DFT results

r2SCAN+D3(BJ) predicts that C26H12Br4GaS14 (No. 11) (+1.6% (001) biaxial strain) has a mean density of states in a window of roughly ±0.4 eV centred on E_F of 0.059 states/eV per atom.
DFT-PBEsol predicts that Ti5CuNi2 (No. 123) has a mean density of states in a window of roughly ±0.4 eV centred on E_F of 1.496 states/eV per atom, a frequency of the highest optical mode at Γ in the computed cell of 280.4 cm⁻¹ and an energy relative to the ordered I4/mmm structure of -1.213 meV/atom.
HSEsol predicts that LiNbIrAl (No. 111) (+1.6% equibiaxial strain in (100), other strain components zero) has a mean density of states in a window of roughly ±0.4 eV centred on E_F of 0.127 states/eV per atom, an energy difference ΔE with respect to the unstrained lattice of 9.195 meV/atom and an average of the two in-plane principal stresses (tension taken as positive) of 6.168 GPa.
DFT-PBEsol predicts that Zr3NbSb2As2 (No. 187) has a mean density of states in a window of roughly ±0.4 eV centred on E_F of 0.418 states/eV per atom.
OFR2 predicts that In5AlN4P2 (No. 156) (uniaxial [11-20] strain of +2%) has a mean density of states in a window of roughly ±0.4 eV centred on E_F of 0.089 states/eV per atom.
DFT (LDA) gives ZrTiN2 (No. 5) (-4.5% (010) biaxial strain) a mean density of states in a window of roughly ±0.4 eV centred on E_F of 0.364 states/eV per atom.
hybrid DFT (HSE06) gives MnFe3 (No. 51) a mean density of states in a window of roughly ±0.4 eV centred on E_F of 0.417 states/eV per atom, a spin polarization near the Fermi level of -52.11 % and a maximum atom-resolved spin moment of 3.578 Bohr magnetons.
rev-vdW-DF2 gives ZrPt4S7Se3 (P3m1) (-0.8% biaxial strain in the (0001) plane) a mean density of states in a window of roughly ±0.4 eV centred on E_F of 0.140 states/eV per atom, an energy difference ΔE with respect to the unstrained lattice of 1.559 meV/atom and an average of the two in-plane principal stresses (tension taken as positive) of -1.567 GPa.
DFT-PBEsol predicts that NbWCo10 (P312) (at 1.5 GPa) has a mean density of states in a window of roughly ±0.4 eV centred on E_F of 1.344 states/eV per atom, a spin polarization near the Fermi level of -26.11 % and a maximum atom-resolved spin moment of 1.032 Bohr magnetons.
MVS predicts that Ta2MoPd9 (No. 123) (+2.4% (001) biaxial strain) has a mean density of states in a window of roughly ±0.4 eV centred on E_F of 0.671 states/eV per atom, a spin polarization near the Fermi level of 38.54 % and a maximum atom-resolved spin moment of 2.761 Bohr magnetons.
DFT (LDA) predicts that CsCl-type MnRh (parallel (FM) spin order) has a mean density of states in a window of roughly ±0.4 eV centred on E_F of 0.836 states/eV per atom, a spin polarization near the Fermi level of 62.79 % and a maximum atom-resolved spin moment of 3.279 Bohr magnetons. When MnRh (tetragonal CuAu (L1_0) type, P4/mmm) is measured, the ordered moment is 2.3 μB (for Mn, 77 K, neutron diffraction).
hybrid DFT (HSE06) gives V2MnPd9 (P4/mmm) a mean density of states in a window of roughly ±0.4 eV centred on E_F of 0.581 states/eV per atom, a spin polarization near the Fermi level of 2.41 % and a maximum atom-resolved spin moment of 4.537 Bohr magnetons.
vdW-DF-cx gives Ni2Cu7Sn3 (P3m1) a mean density of states in a window of roughly ±0.4 eV centred on E_F of 0.315 states/eV per atom.
DFT (r2SCAN) gives HfZr2Pd4As4 (No. 6) (remark: doubtful: the average over energy may be far from the value at the Fermi level itself, and can even change the other way) a mean density of states in a window of roughly ±0.4 eV centred on E_F of 0.203 states/eV per atom.
DFT (r2SCAN) gives Ca3W2N6 (No. 139) (+2% equibiaxial strain in (001), other strain components zero) a mean density of states in a window of roughly ±0.4 eV centred on E_F of 0.079 states/eV per atom, an energy difference ΔE with respect to the unstrained lattice of 13.15 meV/atom and an average of the two in-plane principal stresses (tension taken as positive) of 7.818 GPa.
DFT-PBEsol predicts that PtAuAg10 (No. 8) (under uniaxial strain of +1.6% in the [010] direction, other dimensions fixed) has a mean density of states in a window of roughly ±0.4 eV centred on E_F of 0.297 states/eV per atom, an energy difference ΔE with respect to the unstrained lattice of 2.737 meV/atom and a longitudinal stress in uniaxial tension (+) or compression (−) of 3.157 GPa.
DFT (LDA) gives FeF2 (No. 139) a mean density of states in a window of roughly ±0.4 eV centred on E_F of 0.925 states/eV per atom and a maximum atom-resolved spin moment of 3.512 Bohr magnetons. In the lab, FeF2 (P42/mnm) shows an ordered moment of 4 μB (for Fe, 23 K).
r2SCAN-L predicts that Mg2ZnAl (No. 11) (P21/m chemical order, 100% hetero-pairs) has a mean density of states in a window of roughly ±0.4 eV centred on E_F of 0.327 states/eV per atom.
DFT (r2SCAN) predicts that MnGe2 (No. 123) (spin-polarized, FM) has a mean density of states in a window of roughly ±0.4 eV centred on E_F of 0.419 states/eV per atom, a spin polarization near the Fermi level of -9.12 % and a maximum atom-resolved spin moment of 3.213 Bohr magnetons.
HISS gives NpAlGa (P6/mmm) (+2.4% biaxial strain in the (0001) plane) (remark: doubtful: the cells may be in different spin or electronic states, so their differences needn't come from the stated change) a mean density of states in a window of roughly ±0.4 eV centred on E_F of 0.438 states/eV per atom, a spin polarization near the Fermi level of 12.31 % and a maximum atom-resolved spin moment of 3.913 Bohr magnetons.
mBEEF gives TaNbNi2Si2 (No. 31) a mean density of states in a window of roughly ±0.4 eV centred on E_F of 0.565 states/eV per atom.
BEEF-vdW predicts that Pd8Zn2Bi (No. 12) has a mean density of states in a window of roughly ±0.4 eV centred on E_F of 0.474 states/eV per atom.
DFT-PBEsol gives Nb4CO2N (No. 123) a mean density of states in a window of roughly ±0.4 eV centred on E_F of 0.526 states/eV per atom.
AM05 predicts that low-temperature orthorhombic La2CuO4 (shear strain of +0.75% between the [001] and [100] directions) has a mean density of states in a window of roughly ±0.4 eV centred on E_F of 0.167 states/eV per atom.